Within HSE06+D3, carbon disulfide (CS2) (Cmce) (+3% (010) biaxial strain) is found to have a maximum first-shell bond length around carbon of 1.543 Å and a strain perpendicular to the (010) plane of -2.086 %.

Within HSE06 hybrid DFT, AgRbSn2O3 (R-3m) is found to have a calculated minimum vertical band gap of 1.542 eV and a median energy of optical transitions of 5.049 eV.

Within DFT (PBEsol), PtNi2CuAl4 (P4mm) is found to have a frequency of the lowest Γ-point optical mode (negative values denote imaginary frequencies) of 75.28 cm⁻¹.

Sr2Zr3O8 (C2/m) (under 12 GPa) was studied in RS-DDH, where its calculated minimum vertical band gap equals 6.716 eV.

ScIn3AlN5 (Imm2) ((001)-plane biaxial strain: +3%, cell clamped out of plane) was studied in DSH, where its calculated band gap equals 1.54 eV.

Within r2SCAN meta-GGA, Sr12Si3GeO4 (Pm) is found to have a shortest Sr–neighbor distance in the first coordination shell of 2.563 Å and a maximum first-shell bond length around strontium of 2.566 Å.

YSc3O6 (R-3) was studied in HSE06 hybrid DFT, where its E_form equals -3.68 eV atom⁻¹.

lutetium bromide (LuBr3) (P63/m) was studied in HSEsol, where its calculated minimum vertical band gap equals 4.397 eV.